First-principles data

Calculations on a Si dangling bond (backed by three Si, a centre of the Pb family) near the interface of Si$_2$N$_2$O/Si(001) (0.8 Å into the Si from interface 1, total charge 0, reaction: Si• + HF → Si-F + H) with DFT (r2SCAN) (remark: one path at one site in one model; the released atom ends up bonded, not free; an end point may not be fully relaxed; not checked against measurements) yield an energy at the top of the minimum-energy path relative to the unreacted neutral dangling bond and isolated HF of 1.04 eV, a final-state energy on the reaction path, measured from the unreacted neutral dangling bond and isolated HF of -0.80 eV and a reaction energy at infinite separation of reactants and products of 0.49 eV. With HISS, we obtain for a C₃-back-bonded Si dangling bond near the polar-face interfaces of nitrided SiO$_2$ with 4H-SiC (0.7 Å into the 4H-SiC from interface 1, the Si face, (0001), of 4H-SiC against nitrided SiO2, total charge 0, reaction: Si• + HF → Si-F + H) (remark: one path at one site in one model; not checked against measurements) an energy at the top of the minimum-energy path relative to the unreacted neutral dangling bond and isolated HF of 1.27 eV and a reaction energy at infinite separation of reactants and products of -0.58 eV. Calculations on a threefold-coordinated In atom (two P neighbors, one O neighbor, one dangling bond) near the Al$_2$O$_3$/In-terminated InP(001) interface (0.4 Å into the InP from interface 2, the lower cation-terminated (001) face of InP against Al2O3, total charge 0, reaction: among the atoms of In• + HF, a step that breaks In-O, In-O, Al-O and O-H and forms In-O, In-O, In-O and O-H) with DFT (r2SCAN) (remark: one path at one site in one model; a more direct path may be much lower; not checked against measurements) yield an energy at the top of the minimum-energy path relative to the unreacted neutral dangling bond and isolated HF of 0.31 eV. With HISS, we obtain for a near-interface Ga dangling bond backed by three N, SiO$_2$ on the polar faces of GaN (0.7 Å into the GaN from interface 1, the Ga face, (0001), of GaN against SiO2, total charge 0, reaction: among the atoms of Ga• + HF, a step that breaks Ga-O, Ga-F, Ga-O and O-H and forms Ga-F and H-H) (remark: one path at one site in one model; a more direct path may be much lower; an end point may not be fully relaxed; may include a change elsewhere in the stack; more than one step, with one saddle converged; not checked against measurements) an energy at the top of the minimum-energy path relative to the unreacted neutral dangling bond and isolated HF of 0.18 eV. Calculations on a near-interface Si dangling bond backed by three N, Si$_3$N$_4$ on the polar faces of Al$_{0.25}$Ga$_{0.75}$N (1.0 Å into the amorphous Si3N4 from interface 2, the N face, (000-1), of Al0.25Ga0.75N against Si3N4, total charge 0, reaction: Si• + HF → Si-F + H) with LC-ωPBE (remark: one path at one site in one model; the released atom ends up bonded, not free; not checked against measurements) yield an energy at the top of the minimum-energy path relative to the unreacted neutral dangling bond and isolated HF of -0.38 eV and a reaction energy at infinite separation of reactants and products of -0.82 eV. With r2SCAN+rVV10, we obtain for a Ga dangling bond (backed by two As and one O) near the interface of Al2O3 on cation-terminated In0.5Ga0.5As(001) (0.5 Å into the In0.5Ga0.5As from interface 2, the lower cation-terminated (001) face of In0.5Ga0.5As against Al2O3, total charge 0, reaction: among the atoms of Ga• + HF, a step that breaks In-As, In-F, Al-O and O-H and forms Ga-F, In-H and Al-F) (remark: one path at one site in one model; a more direct path may be much lower; not checked against measurements) an energy at the top of the minimum-energy path relative to the unreacted neutral dangling bond and isolated HF of -0.08 eV. Calculations on a Si dangling bond back-bonded to three O atoms near the Si(001)/SiO$_2$ interface, model 2 (2.6 Å into the amorphous SiO2 from interface 1, total charge 0, reaction: Si• + HF → Si-F + H) with HISS (remark: one path at one site in one model; the released atom ends up bonded, not free; may include a change elsewhere in the stack; not checked against measurements) yield an energy at the top of the minimum-energy path relative to the unreacted neutral dangling bond and isolated HF of 0.88 eV and a reaction energy at infinite separation of reactants and products of -1.18 eV. Calculations on Si_2O≡Si dangling bond near the Si(001)/HfSiO$_4$ interface (0.6 Å into the Si from interface 2, the lower (001) face of Si against HfSiO4, total charge 0, reaction: Si• + HF → Si-F + H) with LC-ωPBE (remark: one path at one site in one model; the released atom ends up bonded, not free; an end point may not be fully relaxed; more than one step, with one saddle converged; not checked against measurements) yield an energy at the top of the minimum-energy path relative to the unreacted neutral dangling bond and isolated HF of 1.45 eV.